r²SCAN predicts that triclinic GaAlCdSe3Te (P1, No. 1) has an electron effective mass m* of 0.19 mₑ.
PBEsol gives trigonal Al2InAs2Sb (P3m1, No. 156) an electron effective mass m* of 0.05 mₑ.
vdW-DF-C09 gives cubic HgMg3Se4 (P-43m, No. 215) an electron effective mass m* of 0.15 mₑ.
PBEsol+U gives rhombohedral ZnCN2 (zinc carbodiimide) (R-3m, No. 166) an electron effective mass m* of 0.70 mₑ.
r2SCAN+SOC gives AgCdAlS3 (Cm) an electron effective mass m* of 0.21 mₑ.
PBEsol gives Sr4MgO5 (I4/mmm) an electron effective mass m* of 0.57 mₑ.
HSE06 predicts that Ca2SiF8 (C2/m) has an electron effective mass m* of 0.57 mₑ.
r²SCAN predicts that triclinic SnCdNa2Se3S (P1, No. 1) has an electron effective mass m* of 0.28 mₑ.
HSE06+D3(BJ) predicts that monoclinic Pt2ZrHfS6Se2 (Cm, No. 8) (remark: doubtful) has an electron effective mass m* of 0.54 mₑ.
TM gives triclinic GaAlZn3CdAu2S8 (P1, No. 1) an electron effective mass m* of 0.17 mₑ.
PBEsol gives cubic BiRh4Zr4Sb3 (P-43m, No. 215) an electron effective mass m* of 1.66 mₑ.
r²SCAN gives monoclinic InNaS2 (C2, No. 5) an electron effective mass m* of 0.23 mₑ.
r²SCAN gives tetragonal ZnTiN2 (zinc titanium nitride) (I-42d, No. 122) an electron effective mass m* of 0.73 mₑ.
PBEsol predicts that rhombohedral CdMgO2 (R3m, No. 160) has an electron effective mass m* of 0.19 mₑ.
LDA predicts that monoclinic Cs2GeS3 (C2/m, No. 12) has an electron effective mass m* of 1.68 mₑ.
PBEsol gives monoclinic BaTa2O6 (barium metatantalate) (C2/m, No. 12) an electron effective mass m* of 1.05 mₑ.